Within WC, Sb2GaP2As (Imm2) is found to have a lowest zone-center optical phonon frequency (negative if imaginary) of -38.61 1/cm. CrCo7 (P-6m2) was studied in MEAM (force field), where its lowest zone-center optical phonon frequency (negative if imaginary) equals 103.1 1/cm. Within MACE-MPA-0+D3(BJ) (machine-learned potential), Cd3MnS3Se (Amm2) is found to have a lowest zone-center optical phonon frequency (negative if imaginary) of 28.08 1/cm. Fe2V2O7 (C2/c) was studied in PET-OMat-S (machine-learned potential), where its lowest zone-center optical phonon frequency (negative if imaginary) equals 77.14 1/cm. RbHgTlCl6 (P312) was studied in PET-OMAD-S (machine-learned potential), where its lowest zone-center optical phonon frequency (negative if imaginary) equals 26.98 1/cm. Within MACE-MPA-0 (machine-learned potential), Sc4PtNi2Sn (R-3m) is found to have a lowest zone-center optical phonon frequency (negative if imaginary) of -55.39 1/cm. MgZnO2 (I-42d) (+1.5% biaxial strain in the (001) plane) was studied in GGA-PBEsol, where its lowest zone-center optical phonon frequency (negative if imaginary) equals 151.8 1/cm, its relative permittivity ε_r (electronic contribution, averaged over directions) equals 3.774 and its n_avg (long-wavelength limit, mean over directions) equals 1.943. Within rVV10, bromoform (CHBr3) (P63) (under an applied pressure of 3 GPa) is found to have a lowest zone-center optical phonon frequency (negative if imaginary) of 54.28 1/cm. AgCdSbS4 (I-4) was studied in DFT-LDA (remark: doubtful: it relaxed to a cell whose proportions differ from the given one's by over 8%), where its lowest zone-center optical phonon frequency (negative if imaginary) equals 50.57 1/cm. AgSc2AsSe2 (I-4m2) was studied in PET-OMat-S (machine-learned potential), where its lowest zone-center optical phonon frequency (negative if imaginary) equals 26.32 1/cm. Within r²SCAN+D3(BJ), S2As2O9 (P21/c) (under an applied pressure of 0.5 GPa) is found to have a lowest zone-center optical phonon frequency (negative if imaginary) of 26.68 1/cm. Within PET-OMAD-S (machine-learned potential), InGa3Al2N6 (C222) is found to have a lowest zone-center optical phonon frequency (negative if imaginary) of 138.1 1/cm. LaRu12B6 (R-3m) was studied in GGA-PBEsol, where its lowest zone-center optical phonon frequency (negative if imaginary) equals 93.87 1/cm. Within r²SCAN, Ta8Cr (I4/mmm) is found to have a lowest zone-center optical phonon frequency (negative if imaginary) of 75.61 1/cm. Mg2Hg3Zn2Se7 (R3m) was studied in SevenNet-0 (machine-learned potential), where its lowest zone-center optical phonon frequency (negative if imaginary) equals 13.98 1/cm. Within PET-MAD-S 1.6 (machine-learned potential), KIn3Sb2Te2 (P-4m2) is found to have a lowest zone-center optical phonon frequency (negative if imaginary) of 33.04 1/cm. Co3Cu5 (Pmm2) was studied in EAM (force field), where its lowest zone-center optical phonon frequency (negative if imaginary) equals 77.02 1/cm. Within GGA-PBEsol, K3LuH2F4 (C2/m) is found to have a lowest zone-center optical phonon frequency (negative if imaginary) of 61.94 1/cm, a relative permittivity ε_r (electronic contribution, averaged over directions) of 2.350 and a n_avg (long-wavelength limit, mean over directions) of 1.533. Within DFT-LDA, ScAlO3 (P63/mmc) is found to have a lowest zone-center optical phonon frequency (negative if imaginary) of -52.17 1/cm. Within GGA-PBEsol, NiAs-type TiSb is found to have a lowest zone-center optical phonon frequency (negative if imaginary) of 142.8 1/cm. MgHg2Zn3Te6 (Pmm2) was studied in GGA-PBEsol, where its lowest zone-center optical phonon frequency (negative if imaginary) equals 20.55 1/cm. CTe2 (Cmce) was studied in HSE06+D3, where its lowest zone-center optical phonon frequency (negative if imaginary) equals 17.68 1/cm. InBr (Cmcm) ((010) in-plane biaxial strain of -1.5%) was studied in DFT-LDA, where its lowest zone-center optical phonon frequency (negative if imaginary) equals 26.21 1/cm. Fe3Pt2Ni (C2/m) was studied in MACE-MPA-0 (machine-learned potential), where its lowest zone-center optical phonon frequency (negative if imaginary) equals 66.05 1/cm. Sr2YFe3O9 (P-3m1) was studied in CHGNet 0.3.0 (machine-learned potential), where its lowest zone-center optical phonon frequency (negative if imaginary) equals -242.9 1/cm. Within r²SCAN, MnCoZn2 (I4/mmm) is found to have a lowest zone-center optical phonon frequency (negative if imaginary) of 173.1 1/cm. Within EAM (force field), Zr4PtCu (I422) is found to have a lowest zone-center optical phonon frequency (negative if imaginary) of 76.61 1/cm. Co2PtFe8 (C2/m) was studied in MACE-MPA-0 (machine-learned potential), where its lowest zone-center optical phonon frequency (negative if imaginary) equals 111.6 1/cm. Ge4Si7C (Pm) was studied in PET-OMAD-S (machine-learned potential), where its lowest zone-center optical phonon frequency (negative if imaginary) equals 63.48 1/cm. MgCdZn2O4 (R3m) was studied in GGA-PBEsol, where its lowest zone-center optical phonon frequency (negative if imaginary) equals 43.82 1/cm. C4HAs5 (P21/c) was studied in rVV10, where its lowest zone-center optical phonon frequency (negative if imaginary) equals 40.55 1/cm. Within PET-OMat-S (machine-learned potential), CaFeGe2 (Cmcm) (remark: doubtful: it relaxed to a cell whose proportions differ from the given one's by over 8%) is found to have a lowest zone-center optical phonon frequency (negative if imaginary) of -143.3 1/cm.